{"compound": "layer of atomic N on the Rh(100) surface", "system": "5.2 N atoms/nm²", "method": "BEEF-vdW on rescaled rev-vdW-DF2 geometries", "remark": "the same calculation in rev-vdW-DF2 missed its lab check on pure metals", "E_ads per N atom vs. gas-phase NH3 − (3/2) H2, negative when exothermic [eV]": 0.61}